According to r2SCAN+rVV10, thallium strontium chloride (Tl<sub>2</sub>SrCl<sub>4</sub>) (space group I4/mmm) (gap: HSE06, wavelength: 589, thickness: 500) has a calculated Kane energy of the transition across the least direct gap of 0.60 eV. At the DFT-r2SCAN level, Ca<sub>2</sub>(O<sub>2</sub>)F<sub>2</sub> (space group P-3m1) (gap: HSE06, wavelength: 589, thickness: 500) shows a calculated Kane energy of the transition across the least direct gap of 0.37 eV. According to r2SCAN+rVV10, Rb<sub>2</sub>NiF<sub>6</sub> (rubidium hexafluoronickelate(IV)) (space group Fm-3m) has a calculated Kane energy of the transition across the least direct gap of 0.00 eV and a calculated height of the onset of absorption above the band gap of 0.23 eV. According to r2SCAN+rVV10, barium phosphide (BaP<sub>2</sub>) (space group P2<sub>1</sub>/c) has a calculated Kane energy of the transition across the least direct gap of 0.24 eV. According to r2SCAN+rVV10, gamma-indium monoselenide (space group R3m) (gap: HSE06, wavelength: 589, thickness: 500) has a calculated Kane energy of the transition across the least direct gap of 3.09 eV. According to r2SCAN+rVV10, NaBa3SiSb (space group Pmn21) has a calculated Kane energy of the transition across the least direct gap of 0.77 eV. According to r2SCAN+rVV10, Ag<sub>3</sub>SCl (space group R3) has a calculated Kane energy of the transition across the least direct gap of 1.23 eV and a calculated height of the onset of absorption above the band gap of 0.24 eV. According to r2SCAN+rVV10, SrSb<sub>2</sub>O<sub>2</sub>S<sub>2</sub> (space group P-1) has a calculated Kane energy of the transition across the least direct gap of 0.00 eV. At the r2SCAN+rVV10 level, Na<sub>11</sub>Si<sub>6</sub>As<sub>5</sub>Te<sub>22</sub> (space group C2) (gap: HSE06, wavelength: 589, thickness: 30) shows a calculated Kane energy of the transition across the least direct gap of 0.01 eV. According to DFT-r2SCAN, perovskite barium hafnium sulfide has a calculated Kane energy of the transition across the least direct gap of 0.00 eV. At the DFT-r2SCAN level, sodium magnesium aluminum phosphide (NaMg<sub>4</sub>AlP<sub>4</sub>) (space group C2/m) shows a calculated Kane energy of the transition across the least direct gap of 0.38 eV. At the DFT-r2SCAN level, gallium aluminum selenide (GaAlSe<sub>2</sub>) (space group R3m) (gap: HSE06, wavelength: 589, thickness: 500) shows a calculated Kane energy of the transition across the least direct gap of 2.88 eV. At the DFT-r2SCAN level, AcSeBr (space group P21/c) shows a calculated Kane energy of the transition across the least direct gap of 0.51 eV. At the r2SCAN+rVV10 level, Tc<sub>4</sub>O<sub>11</sub>F<sub>6</sub> (space group P-1) shows a calculated Kane energy of the transition across the least direct gap of 0.03 eV. According to DFT-r2SCAN, RbTe (space group P-62m) has a calculated Kane energy of the transition across the least direct gap of 0.05 eV. At the r2SCAN+rVV10 level, barium zinc nitride (Ba<sub>2</sub>ZnN<sub>2</sub>) (space group I4/mmm) shows a calculated Kane energy of the transition across the least direct gap of 0.00 eV.